Calculated properties

hydroxylated monoclinic HfO2(001) surface (7.6 bridging OH/nm²), surface O atom (bonded to O and 3 Hf; 3.4 Å below the adsorbate-free surface's top heavy atom) beside reacted F2 (split into 2 × F (on Hf)), adsorbate coverage of 0.95 per nm²; r2SCAN on r2SCAN+rVV10 geometries (remark: other products may be lower); ground-state q_Bader(O) -0.76 e